Within HISS, substitutional boron on the silicon site in the vicinity of the polar-face 4H-SiC/SiO2 interface (within the 4H-SiC layer, 1.5 Å from its C-polar (000-1) face adjoining SiO2 at interface 2, site bonded to 4 C) (remark: one site in one model; the same calculation in HSE06 missed its lab check) is found to have an effective correlation energy U (negative for negative-U behavior), charge state 0 of 0.52 eV. N_O defect near the interface between amorphous SiO2 and the amorphous InGaZnO4 beneath it (0.8 Å from interface 1 in a-InGaZnO4, coordinated by 1 Ga, 1 In and 1 Si) was studied in HSE06 (remark: one site in one model; includes a wider rearrangement of the stack; not converged with the cell's size; this method missed its lab check), where its effective correlation energy U (negative for negative-U behavior), charge state +2 equals -0.50 eV and its effective correlation energy U (negative for negative-U behavior), charge state +1 equals -0.27 eV. an O vacancy near the nitrided SiO2/Si(110) interface (a-SiO2 side, 3.4 Å from interface 1, site with 2 Si nearest neighbors) was studied in HISS (remark: one site in one model; the same calculation in HSE06 missed its lab check), where its effective correlation energy U (negative for negative-U behavior), charge state +1 equals -1.48 eV. an H atom in an interstitial position near the boundary between orthorhombic HfO2(100) and amorphous SiO2 (host a-SiO2, depth from interface 1: 1.8 Å, bonded neighbors: 1 O at q = +1, 1 Si at q = -1) was studied in HISS (remark: one site in one model; the H stays a proton, with its electrons on the stack's own atoms; the same calculation in HSE06 missed its lab check), where its effective correlation energy U (negative for negative-U behavior), charge state 0 equals -2.88 eV.